Computed values

r2SCAN+rVV10 gives HoScS3 [R32] a mass per unit volume of 4.46 g/cc and an energy above the lowest-energy combination of other phases of 46 meV per atom.
r²SCAN gives Pt$_{7}$AgB [F-43m] a mass per unit volume of 18.52 g/cc, a cohesive energy per atom of 5.53 eV per atom and a DOS(E$_{F}$) of 0.98 per eV per atom.
PBEsol gives LaNbO$_{4}$ (lanthanum orthoniobate) [I4$_{1}$/a] a mass per unit volume of 5.93 g/cc. In the lab, LaNbO4 (monoclinic, C2/c) shows a density of 5.906 g/cm³ (powder, X-ray density, XRD unit cell).
r2SCAN+U gives Cs2Ba2V3F12 [P-3m1] a mass per unit volume of 5.09 g/cc.
r²SCAN predicts that Rb2Bi2SnS6 [P-3] has a mass per unit volume of 4.61 g/cc and a cohesive energy per atom of 3.24 eV per atom.
r2SCAN+rVV10 gives Ba2HgTe3 [Cmcm] a mass per unit volume of 6.21 g/cc and a cohesive energy per atom of 3.57 eV per atom.
PBE predicts that CsSrVO$_{4}$ [Cmcm] has a mass per unit volume of 4.25 g/cc and a cohesive energy per atom of 5.46 eV per atom.
PBE+U gives BaLaMn$_{2}$O$_{6}$ [R-3] a mass per unit volume of 6.07 g/cc.
r2SCAN+rVV10 predicts that Np$_{2}$Se$_{4}$S [P4$_{2}$/nmc] has a mass per unit volume of 8.67 g/cc, an energy above the lowest-energy combination of other phases of -5 meV per atom, a cohesive energy per atom of 4.86 eV per atom and a DOS(E$_{F}$) of 0.75 per eV per atom.
r2SCAN+U gives La$_{2}$NiPtO$_{6}$ [P2$_{1}$/c] a mass per unit volume of 8.34 g/cc and an energy above the lowest-energy combination of other phases of -47 meV per atom.
PBE gives CsBe$_{2}$F$_{5}$ [P31m] a mass per unit volume of 3.13 g/cc, an energy above the lowest-energy combination of other phases of 15 meV per atom and a cohesive energy per atom of 4.93 eV per atom.
r²SCAN predicts that MnP (manganese monophosphide) [P6$_{3}$/mmc] has a mass per unit volume of 5.06 g/cc, a cohesive energy per atom of 3.86 eV per atom and a DOS(E$_{F}$) of 0.524 per eV per atom. When MnP (Pnma) is measured, the density is 5.706 g/cm³ (X-ray).
r2SCAN+rVV10 gives Cs2P4Se11 [C2] a mass per unit volume of 4.09 g/cc, an energy above the lowest-energy combination of other phases of 17 meV per atom and a cohesive energy per atom of 3.08 eV per atom.
r²SCAN predicts that MgFe$_{2}$As$_{2}$ [Pmma] has a mass per unit volume of 5.02 g/cc, an energy above the lowest-energy combination of other phases of 74 meV per atom and a cohesive energy per atom of 3.61 eV per atom.
r2SCAN+rVV10 predicts that LiVF$_{4}$ [I4$_{1}$md] has a mass per unit volume of 3.52 g/cc, an energy above the lowest-energy combination of other phases of 11 meV per atom and a cohesive energy per atom of 4.96 eV per atom.
r2SCAN+rVV10 predicts that EuS3 [Aea2] has a mass per unit volume of 4.47 g/cc, an energy above the lowest-energy combination of other phases of 102 meV per atom, a cohesive energy per atom of 4.12 eV per atom and a DOS(E$_{F}$) of 0.08 per eV per atom.
PBE predicts that NiFeCrO$_{4}$ [Imma] has a mass per unit volume of 5.33 g/cc, an energy above the lowest-energy combination of other phases of -16 meV per atom and a cohesive energy per atom of 5.17 eV per atom.
r²SCAN gives La$_{3}$Ge [Cmcm] a mass per unit volume of 6.20 g/cc and a cohesive energy per atom of 4.46 eV per atom.
PBE gives NaVCl$_{3}$ [P6$_{3}$22] a mass per unit volume of 2.49 g/cc, an energy above the lowest-energy combination of other phases of -4 meV per atom and a cohesive energy per atom of 3.63 eV per atom.
r2SCAN+U gives tetragonal FeMoO4 (ferrous molybdate) [I4/mmm, no. 139] a mass per unit volume of 4.92 g/cc, an energy above the lowest-energy combination of other phases of 192 meV per atom and a DOS(E$_{F}$) of 0.16 per eV per atom. In experiments on FeMoO4 (β (MnMoO4 type, monoclinic), C2/m), the density is 4.368 g/cm³ (X-ray density).
r²SCAN gives CaTi$_{6}$O$_{13}$ [P-1] a mass per unit volume of 3.47 g/cc, an energy above the lowest-energy combination of other phases of 124 meV per atom and a cohesive energy per atom of 6.59 eV per atom.
r²SCAN predicts that CuAu$_{2}$O$_{4}$ [P4/m] has a mass per unit volume of 8.30 g/cc, an energy above the lowest-energy combination of other phases of 35 meV per atom and a cohesive energy per atom of 3.45 eV per atom.
PBE predicts that SrIr$_{2}$B$_{2}$ [Fddd] has a mass per unit volume of 10.58 g/cc, a cohesive energy per atom of 6.38 eV per atom and a DOS(E$_{F}$) of 0.19 per eV per atom.
r2SCAN+rVV10 predicts that Be$_{3}$N$_{2}$ (triberyllium dinitride) [R3m] has a mass per unit volume of 2.71 g/cc, an energy above the lowest-energy combination of other phases of 53 meV per atom and a cohesive energy per atom of 5.46 eV per atom. As measured, Be3N2 (α, Ia-3) has a density of 2.709 g/cm³ (pycnometric).
r²SCAN predicts that mercury thioindate thiospinel has a mass per unit volume of 5.66 g/cc, an energy above the lowest-energy combination of other phases of -27 meV per atom and a cohesive energy per atom of 3.08 eV per atom. As measured, it has a density of 5.79 g/cm³ (spinel, directly measured density).
r²SCAN predicts that UNi$_{2}$Al$_{3}$ [P6/mmm] has a mass per unit volume of 7.71 g/cc, an energy above the lowest-energy combination of other phases of 4 meV per atom, a cohesive energy per atom of 4.79 eV per atom and a DOS(E$_{F}$) of 0.46 per eV per atom.
PBE predicts that K2SiO3 [Cmc21] has a mass per unit volume of 2.47 g/cc, an energy above the lowest-energy combination of other phases of 14 meV per atom and a cohesive energy per atom of 4.92 eV per atom. When K2SiO3 (orthorhombic) is measured, the density is 2.417 g/cm³.
r²SCAN gives Mn4FeCo3 [P4/nmm] a mass per unit volume of 7.68 g/cc, a cohesive energy per atom of 4.18 eV per atom and a DOS(E$_{F}$) of 0.16 per eV per atom.
PBE gives KBi2CuS4 [Cmc21] a mass per unit volume of 5.27 g/cc, an energy above the lowest-energy combination of other phases of 7 meV per atom and a cohesive energy per atom of 3.27 eV per atom.
r2SCAN+U gives FeVO4 [Cmcm] a mass per unit volume of 3.96 g/cc and an energy above the lowest-energy combination of other phases of 4 meV per atom. In experiments on FeVO4 (P-1), the density is 3.6 g/cm³.
PBE gives antiperovskite Fe$_{3}$GaN [Pm-3m] a mass per unit volume of 7.68 g/cc, an energy above the lowest-energy combination of other phases of 15 meV per atom, a cohesive energy per atom of 4.69 eV per atom and a DOS(E$_{F}$) of 0.56 per eV per atom.
r²SCAN gives Cu$_{3}$ScSe$_{3}$ [R-3] a mass per unit volume of 6.07 g/cc, an energy above the lowest-energy combination of other phases of 24 meV per atom and a cohesive energy per atom of 4.11 eV per atom. Experimentally, Cu3ScSe3 (trigonal, Cu2Gd2/3Se2 type) has a density of 6.34 g/cm³ (X-ray).